Simulation summary

harmonic transition-state theory on rev-vdW-DF2 gives the reaction CH3CH2OH* → CH3CHOH* + H* on Ru(0001) precovered with 1.9 (MeCp) per nm² (1.59 nm² cell) (remark: this method missed its lab check on clean surfaces' barriers) a log10 of the forward rate constant in s⁻¹ (200 °C) of 5.1, a log10 of the forward rate constant in s⁻¹ (300 °C) of 6.5, a log10 of the forward rate constant in s⁻¹ (400 °C) of 7.5 and a log10 of the backward rate constant in s⁻¹ (300 °C, per site at unit coverages) of 4.1.
harmonic transition-state theory on r2SCAN+rVV10//rev-vdW-DF2 predicts that the reaction Ni(tmeda)Cl2* + H* → Ni(tmeda)Cl* + HCl* on Al-terminated Ni2Al3(10-11) (tmeda: tetramethylethylenediamine) (remark: the same calculation in rev-vdW-DF2 missed its lab check on barriers; the path may rise further; only an estimate, as no saddle converged) has a log10 of the forward rate constant in s⁻¹ (200 °C, per site at unit coverages) of -19.2, a log10 of the forward rate constant in s⁻¹ (300 °C, per site at unit coverages) of -13.2, a log10 of the forward rate constant in s⁻¹ (400 °C, per site at unit coverages) of -9.1 and a log10 of the backward rate constant in s⁻¹ (300 °C, per site at unit coverages) of 0.8.
harmonic transition-state theory on RPBE//rev-vdW-DF2 predicts that Ta(CH3)3Cl2* → Ta(CH2)(CH3)2Cl2* + H* on I-precovered, Si-terminated TaSi2(10-12) (6.5 I/nm²) (A = 1.53 nm²) (remark: the surface itself rearranges; an adsorbed state may be short-lived; the layer rearranges into a higher form than its reference, and a lower one may exist; the search may have missed a lower arrangement of the layer; may be too fast, as any rise to the separated fragments isn't counted; the reactant is unbound in this method, so this means little) has a log10 of the forward rate constant in s⁻¹ (200 °C) of -27.2, a log10 of the forward rate constant in s⁻¹ (300 °C) of -20.6 and a log10 of the forward rate constant in s⁻¹ (400 °C) of -16.0.
harmonic transition-state theory on r2SCAN+rVV10//rev-vdW-DF2 predicts that CH3C(CH)NH2* → CH3C(C)NH2* + H* on Pt(111) (remark: the same calculation in rev-vdW-DF2 missed its lab check on barriers) has a log10 of the forward rate constant in s⁻¹ (200 °C) of 10.5, a log10 of the forward rate constant in s⁻¹ (300 °C) of 11.2, a log10 of the forward rate constant in s⁻¹ (400 °C) of 11.7 and a log10 of the backward rate constant in s⁻¹ (300 °C, per site at unit coverages) of 4.7.
harmonic transition-state theory on rev-vdW-DF2 predicts that the elementary step HfCl4(ads) + SiCl3(ads) → HfCl3(ads) + SiCl4(ads) on Si-terminated HfSi(210) (b < c < a axis setting) (remark: this method missed its lab check on barriers; further bonds break past the saddle) has a log10 of the forward rate constant in s⁻¹ (200 °C, per site at unit coverages) of -11.0, a log10 of the forward rate constant in s⁻¹ (300 °C, per site at unit coverages) of -6.5, a log10 of the forward rate constant in s⁻¹ (400 °C, per site at unit coverages) of -3.4 and a log10 of the backward rate constant in s⁻¹ (300 °C, per site at unit coverages) of 13.1.
harmonic transition-state theory on RPBE//rev-vdW-DF2 predicts that RhH(PF3)4* → Rh(PF3)4* + H* on Rh(111) precovered with 5.7 NH/nm² (A = 1.57 nm²) (remark: an adsorbed state may be short-lived; may be too fast, as any rise to the separated fragments isn't counted; the reactant is unbound in this method, so this means little) has a log10 of the forward rate constant in s⁻¹ (200 °C) of 11.9, a log10 of the forward rate constant in s⁻¹ (300 °C) of 12.1 and a log10 of the forward rate constant in s⁻¹ (400 °C) of 12.3.
harmonic transition-state theory on optB88-vdW//rev-vdW-DF2 predicts that SiHBr* → SiH* + Br* on Mo(321) (remark: the same calculation in rev-vdW-DF2 missed its lab check on barriers; no saddle, as the path falls straight to the products) has a log10 of the forward rate constant in s⁻¹ (200 °C) of 11.0 and a log10 of the backward rate constant in s⁻¹ (300 °C, per site at unit coverages) of 0.6.
harmonic transition-state theory on r2SCAN+rVV10//rev-vdW-DF2 predicts that the reaction BHOC(CF3)(CHC(CF3)(O))* → hfac* + BH* on Ir(100) (hfac: hexafluoroacetylacetonate) (remark: the same calculation in rev-vdW-DF2 missed its lab check on barriers) has a log10 of the forward rate constant in s⁻¹ (200 °C) of 6.5, a log10 of the forward rate constant in s⁻¹ (300 °C) of 7.6, a log10 of the forward rate constant in s⁻¹ (400 °C) of 8.4 and a log10 of the backward rate constant in s⁻¹ (300 °C, per site at unit coverages) of 2.1.
harmonic transition-state theory on RPBE//rev-vdW-DF2 gives *CO2 → *CO + *O on NiAl(100) (Al-terminated) a log10 of the forward rate constant in s⁻¹ (200 °C) of 6.5, a log10 of the forward rate constant in s⁻¹ (300 °C) of 7.7, a log10 of the forward rate constant in s⁻¹ (400 °C) of 8.5, a log10 of the backward rate constant in s⁻¹ (300 °C, per site at unit coverages) of 2.4 and a log10 of the reaction probability per collision from the gas (300 °C) of 0.0.
harmonic transition-state theory on r2SCAN+rVV10//rev-vdW-DF2 predicts that the reaction Al(N(CH3)2)3* → Al(N(CH3)2)2* + N(CH3)2* on Al/Sc-terminated Al3Sc(111) precovered with 3.4 N(CH3)2 per nm² (A = 2.03 nm²) (remark: the same calculation in rev-vdW-DF2 missed its lab check on clean surfaces' barriers; the layer rearranges into a higher form than its reference, and a lower one may exist; may be too fast, as any rise to the separated fragments isn't counted) has a log10 of the forward rate constant in s⁻¹ (200 °C) of 3.3, a log10 of the forward rate constant in s⁻¹ (300 °C) of 4.4 and a log10 of the forward rate constant in s⁻¹ (400 °C) of 5.1.
harmonic transition-state theory on rev-vdW-DF2 predicts that H loss from CH2OH* to give HCHO* and H* on the N-terminated (10-11) facet of epsilon-TaN (remark: this method missed its lab check on barriers) has a log10 of the forward rate constant in s⁻¹ (200 °C) of 9.9, a log10 of the forward rate constant in s⁻¹ (300 °C) of 10.4, a log10 of the forward rate constant in s⁻¹ (400 °C) of 10.7 and a log10 of the backward rate constant in s⁻¹ (300 °C, per site at unit coverages) of -6.1.
harmonic transition-state theory on RPBE//rev-vdW-DF2 predicts that the reaction SiCH3* → CH3* + Si* on Sc/Si-terminated ScSi(010) (axes c < a < b) has a log10 of the forward rate constant in s⁻¹ (200 °C) of 9.3, a log10 of the forward rate constant in s⁻¹ (300 °C) of 10.1, a log10 of the forward rate constant in s⁻¹ (400 °C) of 10.7 and a log10 of the backward rate constant in s⁻¹ (300 °C, per site at unit coverages) of 5.3.
harmonic transition-state theory on RPBE//rev-vdW-DF2 predicts that the reaction Zr(Cp)* + H* → Zr* + CpH* on Al-terminated D023-ZrAl3(110) (remark: a lower minimum lies just before the saddle; only an estimate, as no saddle converged) has a log10 of the forward rate constant in s⁻¹ (200 °C, per site at unit coverages) of -25.7, a log10 of the forward rate constant in s⁻¹ (300 °C, per site at unit coverages) of -18.9 and a log10 of the forward rate constant in s⁻¹ (400 °C, per site at unit coverages) of -14.1.
harmonic transition-state theory on RPBE//rev-vdW-DF2 predicts that SiCl4(ads) → SiCl3(ads) + Cl(ads) on Si-terminated Mo3Si(110), PF3-precovered at 3.7 nm⁻² (A = 1.35 nm²) (remark: a lower path may have been missed; DFT didn't follow the whole path; may be too fast, as any rise to the separated fragments isn't counted; the reactant is unbound in this method, so this means little) has a log10 of the forward rate constant in s⁻¹ (200 °C) of -5.5, a log10 of the forward rate constant in s⁻¹ (300 °C) of -2.5 and a log10 of the forward rate constant in s⁻¹ (400 °C) of -0.3.
harmonic transition-state theory on optB88-vdW//rev-vdW-DF2 gives the reaction HfH(cyclo[CCHCHCHCH])CpCl* → HfH(cyclo[CCHCHCHCH])Cl* + (Cp)* on Hf/N-terminated HfN(100) (remark: the same calculation in rev-vdW-DF2 missed its lab check on barriers; the barrier may be far too high, as the path may not begin at the reactant's lowest pose; the saddle is mainly another motion than the bond's breaking) a log10 of the forward rate constant in s⁻¹ (200 °C) of 3.5, a log10 of the forward rate constant in s⁻¹ (300 °C) of 5.1, a log10 of the forward rate constant in s⁻¹ (400 °C) of 6.2 and a log10 of the backward rate constant in s⁻¹ (300 °C, per site at unit coverages) of 3.8.
harmonic transition-state theory on RPBE//rev-vdW-DF2 gives the reaction SiH2Cl2* → SiHCl2* + H* on Ru/Si-terminated CsCl-type RuSi(110) precovered with 14.4 Si per nm² (0.97 nm² cell) (remark: the reactant is unbound in this method, so this means little) a log10 of the forward rate constant in s⁻¹ (200 °C) of 4.0, a log10 of the forward rate constant in s⁻¹ (300 °C) of 5.4 and a log10 of the forward rate constant in s⁻¹ (400 °C) of 6.4.
harmonic transition-state theory on rev-vdW-DF2 predicts that the reaction Co(CH3CH(CH3)NCHCNCH(CH3)CH3)* → Co* + CH3CH(CH3)NCHCNCH(CH3)CH3* on Co/Si-terminated CoSi(100) precovered with 12.8 Si per nm² (A = 1.56 nm²) (remark: this method missed its lab check on clean surfaces' barriers; the surface itself rearranges; the path may rise further; only an estimate, as no saddle converged) has a log10 of the forward rate constant in s⁻¹ (200 °C) of 0.6, a log10 of the forward rate constant in s⁻¹ (300 °C) of 2.6 and a log10 of the forward rate constant in s⁻¹ (400 °C) of 4.0.
harmonic transition-state theory on r2SCAN+rVV10//rev-vdW-DF2 gives the reaction Ni(Me-amd)2* → Ni(CH3NC(CH3)NCH2)(Me-amd)* + H* on Ni/Si-terminated NiSi(111) precovered with 2.6 N(CH3)2 per nm² (1.54 nm² cell, Me-amd: N,N'-dimethylacetamidinate) (remark: the same calculation in rev-vdW-DF2 missed its lab check on clean surfaces' barriers; the surface itself rearranges; a bond is so stretched that an adsorbate may be little more than its pieces; the layer rearranges into a higher form than its reference, and a lower one may exist; only an estimate, as no saddle converged; may be too fast, as any rise to the separated fragments isn't counted) a log10 of the forward rate constant in s⁻¹ (200 °C) of 0.4, a log10 of the forward rate constant in s⁻¹ (300 °C) of 2.7 and a log10 of the forward rate constant in s⁻¹ (400 °C) of 4.2.
harmonic transition-state theory on RPBE//rev-vdW-DF2 gives SiH2Cl2(ads) → SiH2Cl(ads) + Cl(ads) on Si-terminated NbSi2(10-12), CH3-precovered at 7.8 nm⁻² (A = 1.53 nm²) (remark: the surface itself rearranges; it may split as it lands; the layer rearranges into a higher form than its reference, and a lower one may exist; may include a further rebuilding of the surface; the reactant is unbound in this method, so this means little) a log10 of the forward rate constant in s⁻¹ (200 °C) of -10.1, a log10 of the forward rate constant in s⁻¹ (300 °C) of -6.5 and a log10 of the forward rate constant in s⁻¹ (400 °C) of -4.0.
harmonic transition-state theory on rev-vdW-DF2 gives MoF5* dissociation to MoF4* + F* over Si-precovered, Si-terminated tetragonal MoSi2(112) (16.9 adatoms/nm²) (A = 1.24 nm²) (remark: this method missed its lab check on clean surfaces' barriers; the surface itself rearranges; the layer rearranges into a lower form than its reference; an adsorbed state may be short-lived; a ligand has nearly left the adsorbed molecule; the layer has a lower arrangement that the search missed; counts from the reactant's rearranged layer; no saddle, as the path falls straight to the products; may be too fast, as any rise to the separated fragments isn't counted) a log10 of the forward rate constant in s⁻¹ (200 °C) of 12.2, a log10 of the forward rate constant in s⁻¹ (300 °C) of 12.2 and a log10 of the forward rate constant in s⁻¹ (400 °C) of 12.2.
harmonic transition-state theory on rev-vdW-DF2 predicts that the reaction AlH3(N(CH3)3)* → AlH2(N(CH3)3)* + H* on Al-terminated γ-TiAl(110) precovered with 8.8 Cl per nm² (A = 1.37 nm²) (remark: this method missed its lab check on clean surfaces' barriers; the surface itself rearranges; the layer rearranges into a lower form than its reference; an adsorbed state may be short-lived; it may split as it lands; the layer has a lower arrangement that the search missed; counts from the reactant's rearranged layer; the search may have missed a lower arrangement of the layer; may include a further rebuilding of the surface; the layer is metastable; no saddle, as the path falls straight to the products; may be too fast, as any rise to the separated fragments isn't counted) has a log10 of the forward rate constant in s⁻¹ (200 °C) of 9.5, a log10 of the forward rate constant in s⁻¹ (300 °C) of 9.9 and a log10 of the forward rate constant in s⁻¹ (400 °C) of 10.2.
harmonic transition-state theory on RPBE//rev-vdW-DF2 gives cleavage of the Co–CH3N(CH2)CH2CH2N(CH3)CH3 bond in adsorbed Co(CH3N(CH2)CH2CH2N(CH3)CH3)Cl2, yielding CoCl2* + CH3N(CH2)CH2CH2N(CH3)CH3*, on Co/Si-terminated CoSi2(110) a log10 of the forward rate constant in s⁻¹ (200 °C) of 13.0, a log10 of the forward rate constant in s⁻¹ (300 °C) of 13.1, a log10 of the forward rate constant in s⁻¹ (400 °C) of 13.1 and a log10 of the backward rate constant in s⁻¹ (300 °C, per site at unit coverages) of 11.1.
harmonic transition-state theory on r2SCAN+rVV10//rev-vdW-DF2 gives the reaction SiH2I2* → SiH2I* + I* on Si-terminated PtSi(011) (axes b < a < c) precovered with 4.4 PF3 per nm² (A = 1.58 nm²) (remark: the same calculation in rev-vdW-DF2 missed its lab check on clean surfaces' barriers; the layer has a lower arrangement that the search missed; the surface itself rearranges; the layer rearranges into a higher form than its reference, and a lower one may exist; the search may have missed a lower arrangement of the layer) a log10 of the forward rate constant in s⁻¹ (200 °C) of 5.8, a log10 of the forward rate constant in s⁻¹ (300 °C) of 7.0 and a log10 of the forward rate constant in s⁻¹ (400 °C) of 7.8.
harmonic transition-state theory on RPBE//rev-vdW-DF2 gives *SiH2Br2 → *SiHBr2 + *H on Mo5Si3(110) (Si-terminated) (remark: it probably has a faster way to split; no saddle was found on the path) a log10 of the forward rate constant in s⁻¹ (200 °C) of 12.9, a log10 of the forward rate constant in s⁻¹ (300 °C) of 13.0, a log10 of the forward rate constant in s⁻¹ (400 °C) of 13.0, a log10 of the backward rate constant in s⁻¹ (300 °C, per site at unit coverages) of 6.3 and a log10 of the reaction probability per collision from the gas (300 °C) of -0.2.
harmonic transition-state theory on rev-vdW-DF2 predicts that the reaction AlH(Cp)* → AlH* + (Cp)* on Al/Co-terminated CoAl(110) (remark: this method missed its lab check on barriers; an adsorbate's ring lies on the surface, and has nearly left its metal) has a log10 of the forward rate constant in s⁻¹ (200 °C) of 5.6, a log10 of the forward rate constant in s⁻¹ (300 °C) of 7.0 and a log10 of the forward rate constant in s⁻¹ (400 °C) of 8.0.
harmonic transition-state theory on rev-vdW-DF2 predicts that the reaction Al(dmap)I2* → Al(dmap)I* + I* on Al/Cu-terminated η2-CuAl(001) (axes b < c < a) (dmap: 1-dimethylamino-2-propoxide) (remark: this method missed its lab check on barriers) has a log10 of the forward rate constant in s⁻¹ (200 °C) of 9.9, a log10 of the forward rate constant in s⁻¹ (300 °C) of 10.4, a log10 of the forward rate constant in s⁻¹ (400 °C) of 10.7, a log10 of the backward rate constant in s⁻¹ (300 °C, per site at unit coverages) of 7.5 and a log10 of the reaction probability per collision from the gas (300 °C) of 0.0.
harmonic transition-state theory on RPBE//rev-vdW-DF2 gives W(CH3)Br4* → WBr4* + CH3* on W(110) (remark: the saddle has no imaginary mode on a rigid slab; further bonds break past the saddle) a log10 of the forward rate constant in s⁻¹ (200 °C) of 12.0, a log10 of the forward rate constant in s⁻¹ (300 °C) of 12.0 and a log10 of the forward rate constant in s⁻¹ (400 °C) of 12.1.
harmonic transition-state theory on r2SCAN+rVV10//rev-vdW-DF2 gives the loss of one F atom from adsorbed PF3 to the Al/Ru-terminated RuAl(110) surface, leaving PF2* and F* (remark: the same calculation in rev-vdW-DF2 missed its lab check on barriers; the slab's lower magnetic state isn't used) a log10 of the forward rate constant in s⁻¹ (200 °C) of 5.9, a log10 of the forward rate constant in s⁻¹ (300 °C) of 7.2, a log10 of the forward rate constant in s⁻¹ (400 °C) of 8.1, a log10 of the backward rate constant in s⁻¹ (300 °C, per site at unit coverages) of 2.7 and a log10 of the reaction probability per collision from the gas (300 °C) of 0.0.
harmonic transition-state theory on rev-vdW-DF2 gives the reaction Me-amd* → CH3NC(CH2)NCH3* + H* on Al/Cu-terminated θ-CuAl2(101) (Me-amd: N,N'-dimethylacetamidinate) (remark: this method missed its lab check on barriers) a log10 of the forward rate constant in s⁻¹ (200 °C) of 0.3, a log10 of the forward rate constant in s⁻¹ (300 °C) of 2.4, a log10 of the forward rate constant in s⁻¹ (400 °C) of 3.9 and a log10 of the backward rate constant in s⁻¹ (300 °C, per site at unit coverages) of 6.4.
harmonic transition-state theory on r2SCAN+rVV10//rev-vdW-DF2 gives the reaction Ti(CH3)(Cp)* → Ti(Cp)* + CH3* on Si/Ti-terminated Ti5Si3(0001) (remark: the same calculation in rev-vdW-DF2 missed its lab check on barriers; run without spin, with rev-vdW-DF2's change with spin added; the program warned about an electronic state) a log10 of the forward rate constant in s⁻¹ (200 °C) of 5.4, a log10 of the forward rate constant in s⁻¹ (300 °C) of 6.9, a log10 of the forward rate constant in s⁻¹ (400 °C) of 7.9 and a log10 of the backward rate constant in s⁻¹ (300 °C, per site at unit coverages) of -0.2.